Mn3Fe2Ni (Pmm2) was studied in MACE-MPA-0 (machine-learned potential), where its incompressibility equals 135 GPa. ordered Ga0.5Al0.5Sb (P-4m2) (in the unit cell of GaAlBi2) was studied in GGA-PBE, where its incompressibility equals 28 GPa. Ba2CaSn3O9 (P4/mmm) was studied in MACE-MPA-0 (machine-learned potential), where its incompressibility equals 139 GPa. Ta3CP2 (R32) was studied in GGA-PBE, where its incompressibility equals 223 GPa.